First-principles data

formula	case	functional	bond distance of the new P-Si bond in the product state [Å]	bond distance of the new H-Si bond in the product state [Å]
otherwise H-passivated Si(001)-2×1 surface with rebonded SB steps	reaction PH3(g) → PH2* + H* (dissociative adsorption) at the two atoms of the upper terrace's last dimer (bare Si and bare Si), lateral cell area of 4.73 nm²	r2SCAN+rVV10	2.27	1.50